First-principles data

With r²SCAN on HSE06 geometries, we obtain for nitrogen incorporated on the oxygen sublattice next to an aluminum vacancy in θ-Al2O3 (charge -1, spin 1/2, on the Al site with 4 O at a mean 1.77 Å and the O site with 3 Al at a mean 1.79 Å, about C1 symmetry, nucleus: O with 4 Al at 1.78 to 2.03 Å, 2.89 Å from the atom with the most spin) (remark: this charge is never the stable one) a ¹⁷O quadrupolar coupling constant C_Q of -1.06 MHz and a N↑ − N↓ in the atom's Voronoi cell of 0.010 electrons.

Calculations on scandium incorporated on the zirconium sublattice next to titanium incorporated on the zirconium sublattice in monoclinic ZrO2 (charge 0, spin 1/2, about C1 symmetry, nucleus: O with 2 Zr at 2.05 to 2.07 Å and 1 Sc at 2.12 Å, 2.69 Å from the atom with the most spin) with r²SCAN on HSE06 geometries (remark: a lower, rearranged state exists) yield a ¹⁷O quadrupolar coupling constant C_Q of 1.27 MHz and a N↑ − N↓ in the atom's Voronoi cell of 0.080 electrons.